Calculated properties

Ir(chd)* → Ir* + chd* on Ir(211), chd: 1,3-cyclohexadiene / harmonic transition-state theory on r2SCAN+rVV10//rev-vdW-DF2 (remark: the same calculation in rev-vdW-DF2 missed its lab check on barriers; the barrier may be too low, as DFT didn't follow the whole path; the barrier may be far too high, as the path may not begin at the reactant's lowest pose; the saddle is mainly another motion than the bond's breaking) / log10 of the forward rate constant in s⁻¹ (200 °C): 1.7 / log10 of the forward rate constant in s⁻¹ (300 °C): 3.6 / log10 of the forward rate constant in s⁻¹ (400 °C): 5.0 / log10 of the backward rate constant in s⁻¹ (300 °C, per site at unit coverages): 2.6
elementary step CCO* + * → CO* + C* on Rh(100) / harmonic transition-state theory on optB88-vdW//rev-vdW-DF2 (remark: the same calculation in rev-vdW-DF2 missed its lab check on barriers) / log10 of the forward rate constant in s⁻¹ (200 °C): 7.6 / log10 of the forward rate constant in s⁻¹ (300 °C): 8.5 / log10 of the forward rate constant in s⁻¹ (400 °C): 9.1 / log10 of the backward rate constant in s⁻¹ (300 °C, per site at unit coverages): -0.7
MoO$_{2}$F$_{2}$(ads) → MoO$_{2}$F(ads) + F(ads) on Mo(110) at a CO precoverage of 10.7 nm⁻², slab cell with a surface area of 1.12 nm² / harmonic transition-state theory on RPBE//rev-vdW-DF2 (remark: the barrier may be too high, as the path starts above the reactants' lowest state; the layer rearranges into a higher form than its reference, and a lower one may exist; may be too fast, as any rise to the separated fragments isn't counted; the reactant is unbound in this method, so this means little) / log10 of the forward rate constant in s⁻¹ (200 °C): -2.4 / log10 of the forward rate constant in s⁻¹ (300 °C): 0.2 / log10 of the forward rate constant in s⁻¹ (400 °C): 2.0